Calculated properties

crystal & symmetry & system & measured & method & calculated energy gap [eV] \\
\hline
NiCu$_{2}$Zn & P4/mmm & - & - & optB88-vdW & 0.0 \\
In4Ga2P3As3 & Cm & -1% biaxial strain in the (001) plane & - & optB86b-vdW & 0.3 \\
HfZr$_{2}$O$_{6}$ & Immm & at 4.5 GPa & - & HSE06@PBE & 5.5 \\
Al$_{2}$AsSb & P3m1 & - & - & GGA-PBEsol & 0.5 \\
Co$_{3}$Pd$_{2}$ & C2/m & - & - & GGA-PBEsol & 0.0 \\
alpha-germanium telluride & - & +1.5% uniaxial strain along [11-20], other dimensions held & unstrained GeTe (R3m): optical gap = 0.5 eV & PBE0@PBE & 1.1 \\
tetragonal perovskite SRO & I4/mcm & +1.2% biaxial strain in the (001) plane & unstrained SrRuO3 (phase not stated): band gap = 0 eV (metallic, no gap) & GGA-PBE & 0.0 \\
Al2Cu & I4/mmm & at 3 GPa & Al2Cu (Al2Cu type, I4/mcm) at ambient pressure: band gap = 0 eV (a metal, no gap) & GGA-PBEsol & 0.0 \\
AgCu$_{3}$Co$_{2}$Bi$_{2}$ & R3m & - & - & GGA-PBEsol & 0.0 \\
SrMnCO$_{2}$ & Pmmm & +2% uniaxial strain along [100] & - & GGA-PBE & 0.0 \\
CuPt-ordered GaAlAs$_{2}$ & - & at 2 GPa & - & GGA-PBEsol & 1.0 \\
rammelsbergite (nickel diarsenide) & - & - & band gap = 0.05 eV (β, rammelsbergite, marcasite type, ceramic, approximate thermal gap from 400-500 K data, sintered sample, resistivity versus temperature) & GGA-PBEsol & 0.0 \\